MACE-MPA-0 (machine-learned potential) gives a 2D slab of BiSbSeTe₂ (uniaxial ΔL/L_0 = +0.8% along the in-plane direction orthogonal to a shortest lattice vector) a lowest zone-center optical phonon frequency (negative if imaginary) of 38.43 1/cm.

DFT-PBEsol predicts that Cd₄Se₃Te (P3m1, trigonal) (+3% strain applied along the [0001] axis) has a lowest zone-center optical phonon frequency (negative if imaginary) of 25.40 1/cm.

DFT-PBEsol gives C15 ScAl2 (Fd-3m) (at 10 GPa) a lowest zone-center optical phonon frequency (negative if imaginary) of 175.9 1/cm.

DFT-r2SCAN gives w-BN (under biaxial strain of -2.25% in the (0001) plane) a lowest zone-center optical phonon frequency (negative if imaginary) of 489.5 1/cm.

Tersoff (force field) predicts that GeSi₃ (P2/m, monoclinic) (-1% strain applied along the [100] axis) has a lowest zone-center optical phonon frequency (negative if imaginary) of 134.6 1/cm.

DFT-PBE gives LaBiLu2O6 (P-3m1) a lowest zone-center optical phonon frequency (negative if imaginary) of -51.07 1/cm.

MACE-MPA-0 (machine-learned potential) gives Ga₇InAs₈ (Pm, monoclinic) a lowest zone-center optical phonon frequency (negative if imaginary) of 50.98 1/cm.

DFT-PBEsol predicts that ScAlN₂ (P3m1, trigonal) (-2.4% strain applied along the [11-20] axis) has a lowest zone-center optical phonon frequency (negative if imaginary) of 194.8 1/cm, an average electronic part of the relative permittivity of 5.927 and a long-wavelength index of refraction (isotropic average) of 2.434.

PET-OMat-S (machine-learned potential) predicts that Hf3Ge2SiN8 (Pm) has a lowest zone-center optical phonon frequency (negative if imaginary) of -158.6 1/cm.

SevenNet-0 (machine-learned potential) gives HgZnSTe (P3m1, trigonal) (P = 3 GPa) a lowest zone-center optical phonon frequency (negative if imaginary) of 27.07 1/cm.

DFT-r2SCAN gives 2H-CuGaO₂ (P6₃/mmc, hexagonal) a lowest zone-center optical phonon frequency (negative if imaginary) of 52.94 1/cm.

PET-OMat-S (machine-learned potential) gives NiAgCu₄Al₂ (R3m, rhombohedral) a lowest zone-center optical phonon frequency (negative if imaginary) of 67.74 1/cm.

SevenNet-0+D3(BJ) (machine-learned potential) predicts that In₅PAs₄ (R3m, rhombohedral) has a lowest zone-center optical phonon frequency (negative if imaginary) of 30.29 1/cm.

bond-order (force field) gives Cd₄SeTe₃ (P3m1, trigonal) ((0001) plane strained biaxially by +2%, remaining dimensions unchanged) a lowest zone-center optical phonon frequency (negative if imaginary) of 34.43 1/cm.

MACE-MPA-0 (machine-learned potential) predicts that SiNbCN (P4/mmm, tetragonal) has a lowest zone-center optical phonon frequency (negative if imaginary) of -430.1 1/cm.

DFT-PBE predicts that TiSi (Cmmm, orthorhombic) has a lowest zone-center optical phonon frequency (negative if imaginary) of 128.9 1/cm.